Calculated properties

With DFT (r2SCAN), we obtain for BiAgNa2 in Cmcm, #63 a calculated density of 5.50 g/cc and a formation energy ΔE_cp relative to the most competing phases of -13 meV atom⁻¹. Calculations on BaTl2Br4 in Pmmn, #59 with r2SCAN+rVV10 yield a calculated density of 6.10 g/cc and a cohesive energy E_c of 3.42 eV/atom.